| Crystal | Symmetry | Theory | Result | experiment |
|---|---|---|---|---|
| GaAlSb2 | P21/m | PET-OMAD-S (machine-learned potential) | shear modulus (Hill average) 24.01 GPa; Young's modulus (Hill average) 61.38 GPa; Poisson's ratio (Hill average) 0.278; Vickers hardness (empirical estimate) 3.626 GPa; longitudinal speed of sound in a polycrystal 4.018 km/s; transverse speed of sound in a polycrystal 2.227 km/s | Al0.5Ga0.5Sb (alloy, F-43m): Knoop hardness 335 kgf/mm² (polycrystal) |
| ZnIn₄As₄S | R3m | PET-OMat-S (machine-learned potential) | shear modulus (Hill average) 24.98 GPa; Young's modulus (Hill average) 64.11 GPa; elastic constant C11 85.73 GPa; elastic constant C12 33.12 GPa; elastic constant C13 26.95 GPa; elastic constant C33 98.13 GPa | - |